First-principles data

An interstitial iridium atom in 4H-carborundum (total spin moment of 1 μB in the +2 charge state and 0 μB in the +1 charge state, with a metastable structure in the +1 charge state) was studied in HISS (remark: one charge is never the lowest (negative U); a lower electronic state was found; such values missed their lab check), where its emission bandwidth at 0 K for electron capture by a center of charge +2 equals 0.33 eV and its full width at half maximum of the emission band at 0 K for hole capture at charge +1 equals 0.38 eV. Silicon incorporated on the nitrogen sublattice in wurtzite aluminium nitride (space group P6$_{3}$mc, no. 186) (spin-polarized, total moment 1 μB at charge state 0 and 0 μB at charge state -1) was studied in r²SCAN (remark: such values missed their lab check), where its emission bandwidth at 0 K for electron capture by a center of charge 0 equals 0.50 eV and its full width at half maximum of the emission band at 0 K for hole capture at charge -1 equals 0.48 eV. A vacancy of Hf in monoclinic HfO2 (space group P21/c) (net spin 1 μB at charge +1 and 0 μB at charge 0) was studied in DD-r2SCAN (remark: the same atoms are lower as another defect; such values missed their lab check), where its emission bandwidth at 0 K for electron capture by a center of charge +1 equals 0.60 eV. The arsenic–vacancy pair in diamond cubic elemental silicon (space group Fd$\bar{3}$m, no. 227) (spin-polarized, total moment 1 μB at charge state 0 and 0 μB at charge state -1) was studied in HISS (remark: the spin is unsure; such values missed their lab check), where its full width at half maximum of the emission band at 0 K for hole capture at charge -1 equals 0.10 eV. Ruthenium incorporated on the zirconium sublattice in m-zirconium(IV) oxide (spin-polarized, total moment 3 μB at charge state +1 and 2 μB at charge state 0) was studied in HISS (remark: such values missed their lab check), where its emission bandwidth at 0 K for electron capture by a center of charge +1 equals 0.56 eV. An oxygen vacancy in α-aluminum(III) oxide (spin-polarized, total moment 1 μB at charge state +1 and 0 μB at charge state 0) was studied in HISS (remark: such values missed their lab check), where its emission bandwidth at 0 K for electron capture by a center of charge +1 equals 0.78 eV and its full width at half maximum of the emission band at 0 K for hole capture at charge 0 equals 0.82 eV. B on Si's site next to interstitial H in β-Si3N4 (space group P63/m) (net spin 1 μB at charge -1 and 0 μB at charge -2, in a metastable form at charge -1) was studied in HISS (remark: it has rearranged away from the named sites; one charge is never the lowest (negative U); the pair isn't bound at some charges; such values missed their lab check), where its emission bandwidth at 0 K for electron capture by a center of charge -1 equals 0.73 eV and its full width at half maximum of the emission band at 0 K for hole capture at charge -2 equals 0.70 eV. Within r²SCAN, Sc on Ga's site next to a vacancy of Ga in wurtzite GaN (space group P63mc) (net spin 1 μB at charge -2 and 0 μB at charge -3) (remark: such values missed their lab check) is found to have a full width at half maximum of the emission band at 0 K for hole capture at charge -3 of 0.30 eV. Within DD-r2SCAN, Ni on Zn's site in zinc-blende ZnSe (space group F-43m) (net spin 2 μB at charge 0 and 1 μB at charge -1) (remark: such values missed their lab check) is found to have an emission bandwidth at 0 K for electron capture by a center of charge 0 of 0.15 eV and a full width at half maximum of the emission band at 0 K for hole capture at charge -1 of 0.16 eV. Carbon incorporated on the oxygen sublattice in alpha-quartz silicon(IV) oxide (space group P3$_{2}$21, no. 154) (spin-polarized, total moment 2 μB at charge state 0 and 1 μB at charge state -1) was studied in DD-r2SCAN (remark: such values missed their lab check), where its emission bandwidth at 0 K for electron capture by a center of charge 0 equals 0.69 eV and its full width at half maximum of the emission band at 0 K for hole capture at charge -1 equals 0.69 eV. Arsenic incorporated on the oxygen sublattice in beta-gallium sesquioxide (3-fold Ga-coordinated O site, mean distance 1.91 Å, total magnetic moment 0 μB for q = +1 and 1 μB for q = 0, metastable configuration for q = +1) was studied in DD-r2SCAN (remark: a lower electronic state was found; one charge is never the lowest (negative U); one vibration describes it poorly; the host also self-traps holes; such values missed their lab check), where its full width at half maximum of the emission band at 0 K for hole capture at charge 0 equals 0.40 eV. The complex formed by nitrogen on a lattice site and silicon on a lattice site in diamond-cubic germanium (space group Fd$\bar{3}$m, no. 227) (spin-polarized, total moment 1 μB at charge state 0 and 0 μB at charge state -1) was studied in HISS (remark: such values missed their lab check), where its emission bandwidth at 0 K for electron capture by a center of charge 0 equals 0.14 eV.